Simulation summary

crystal; space group; case; theory; result
TiIrGe; #187; uniaxial [0001] strain of +0.75%; HSE06; atomic volume 14.9 A^3/atom
SrAg2SiSe4; #121; -; N12-SX; calculated bandgap energy 0.85 eV
D019 Ti3Ga; P63/mmc; -; AM05; calculated bandgap energy 0.00 eV
ZrRuPtZn; Pmmm; -; PBEsol; "minimum optical phonon frequency ω_min at the Γ point (imaginary modes negative) 125.2 cm⁻¹; electron-phonon coupling parameter 0.097; mean free path of electrons at 300 K 31.90 nm"